HfTiZr₄Sn₄ (P4/m)
functional: PET-OMat-S (machine-learned potential)
formation energy: -0.4 eV atom⁻¹